Calculated properties

According to rev-vdW-DF2, the reaction Rh(CH2CHCH2)(CO)2(g) + 2 N2O(g) → Rh(s) + CO2(g) + C2H2(g) + 2 CO(g) + 3/2 H2(g) + 2 N2(g) (remark: this method missed its lab check, putting depositions too far uphill) has a reaction energy without zero-point or thermal corrections of -1.09 eV, a Gibbs free energy of reaction at 200 °C and 1 bar partial pressure of each gas of -4.53 eV, a Gibbs free energy of reaction at 300 °C and 1 bar partial pressure of each gas of -5.14 eV and a Gibbs free energy of reaction at 400 °C and 1 bar partial pressure of each gas of -5.75 eV.

According to optB88-vdW//rev-vdW-DF2, the reaction Ni(tmeda)Cl2(g) + 5/2 SiH3CH3(g) → NiSi2(s) + tmeda(g) + 1/2 SiCl4(g) + 5/2 H2(g) + 5/2 CH4(g) (tmeda: tetramethylethylenediamine) (remark: this method missed its lab check, putting depositions too far uphill) has a reaction energy without zero-point or thermal corrections of -2.52 eV, a Gibbs free energy of reaction at 200 °C and 1 bar partial pressure of each gas of -4.17 eV, a Gibbs free energy of reaction at 300 °C and 1 bar partial pressure of each gas of -4.50 eV and a Gibbs free energy of reaction at 400 °C and 1 bar partial pressure of each gas of -4.83 eV.

At the RPBE//rev-vdW-DF2 level, the reaction Ir(acac)(CO)2(g) → Ir(s) + CH3C(O)CHCCH2(g) + 1/2 CO2(g) + 3/2 CO(g) + 1/2 H2O(g) (acac: acetylacetonate) (remark: this method missed its lab check, putting depositions too far uphill) shows a reaction energy without zero-point or thermal corrections of 2.47 eV, a Gibbs free energy of reaction at 200 °C and 1 bar partial pressure of each gas of 0.36 eV, a Gibbs free energy of reaction at 300 °C and 1 bar partial pressure of each gas of -0.03 eV and a Gibbs free energy of reaction at 400 °C and 1 bar partial pressure of each gas of -0.43 eV.

At the RPBE//rev-vdW-DF2 level, the reaction RuF5(gas) + 5/2 CH3CH(CH3)OH(gas) ⟶ Ru(solid) + 5/2 CH3C(CH3)O(gas) + 5 HF(gas) (remark: this method missed its lab check, putting depositions too far uphill) shows a reaction energy without zero-point or thermal corrections of -2.69 eV, a Gibbs free energy of reaction at 200 °C and 1 bar partial pressure of each gas of -5.71 eV, a Gibbs free energy of reaction at 300 °C and 1 bar partial pressure of each gas of -6.28 eV and a Gibbs free energy of reaction at 400 °C and 1 bar partial pressure of each gas of -6.85 eV.